DFT results

Task: estimate the the RPA on formation and cohesion (on PBEsol's orbitals) result for wurtzite-derived Mg2N3Sb in #36.
Answer: RPA cohesive energy 3.78 eV/atom and RPA formation energy -0.46 eV/atom

Q: What does r2SCAN meta-GGA give for BaGdScO4 in Cmcm?
A: The theoretical E_g (direct) is 4.10 eV.

Q: What does r2SCAN+U give for FeH2O4Si in #6?
A: The bulk modulus is 155 GPa.

Task: estimate the r2SCAN+U result for F12Na4NiPd3 in #146.
Answer: V/N 13 Å³/atom

Q: What does r2SCAN meta-GGA give for Na7Re2N7 in P-1?
A: The heat of formation is -0.4 eV/atom.

Q: What does DFT (PBE) give for CaF4Mg in #88?
A: The magnetic moment is 0.0 μ_B/atom.

Task: estimate the r2SCAN meta-GGA result for KCl2 in R-3m.
Answer: heat of formation -1.5 eV/atom

Task: estimate the r2SCAN meta-GGA result for AgLi4O3 in #115.
Answer: magnetic moment 0.0 μ_B/atom